Computed values

Formula & Space group & Case & Method & Remark & Electron affinity [eV] \\
\hline
(100)-oriented monoclinic BiCuMnSe$_3$ surface & P2$_1$/m, #11 & 15.1 Å film & r²SCAN+rVV10 & not the ground state & 4.23 \\
(010)-oriented orthorhombic BiO$_8$SbSc$_2$ surface & Cmmm, #65 & 10.4 Å film & HISS & - & 6.12 \\
(010)-oriented monoclinic N$_3$WY surface & C2/m, #12 & 7.1 Å film & r²SCAN+SOC & - & 3.57 \\
(001)-oriented orthorhombic In$_2$O$_5$V surface & Cmcm, #63 & 15.4 Å film & DFT-HSE06 & - & 4.74 \\